Calculated properties

compound; symmetry; functional; remark; result
ScInMnMoO6; R3, #146; PBEsol; -; "n at 589 nm 2.415; n at 193 nm 2.115; extinction coefficient at 193 nm 1.358"
InAg6Al; P4/mmm; MS-PBEl; doubtful; n at 589 nm 1.138
MoSiGe; P3212, #153; HSE06; doubtful; "n at 589 nm 5.957; extinction coefficient at 589 nm 2.461"
RuAl3; P42/mnm; PBEsol; doubtful: two programs disagree under PBEsol; "n at 589 nm 4.448; extinction coefficient at 589 nm 1.567"